potassium manganese molybdenum fluoride (KMnMoF6) (F-43m, #216) was studied in DFT-PBE, where its largest atomic magnetic moment equals 4.16 μB, its saturation magnetisation μ_0M_s equals 0.16 T and its energy by which FM order is favored over the best competing order equals -26 meV per magnetic atom.

hafnium lead carbide (Hf3Pb2C2) (R-3m, #166) was studied in DFT-r2SCAN, where its E_f equals -0.68 eV atom⁻¹.

manganese boride (Mn2B) (P-62m, #189) was studied in DFT-r2SCAN, where its E_f equals -0.21 eV atom⁻¹. When Mn2B (tetragonal, I4/mcm) is measured, the formation enthalpy is -91.6 kJ/mol (298 K).

MgB2O4 (Pc, #7) was studied in DFT-r2SCAN, where its volume per atom equals 8.3 Å3/atom.

Within DFT-PBE, LiMgRhPd intermetallic (F-43m, #216) is found to have a volume per atom of 14.4 Å3/atom.

Within DFT-r2SCAN, cesium yttrium fluoride (CsY2F7) (Cmmm, #65) is found to have a volume per atom of 16.4 Å3/atom.

Sr(OH)F·H2O (Cm, #8) was studied in r2SCAN+rVV10, where its E_f equals -2.05 eV atom⁻¹.

Within DFT-r2SCAN, Na2Mn(SO4)F2 (P-1, #2) (element: Na) is found to have an E_hull after complete Na extraction of 31 meV per atom.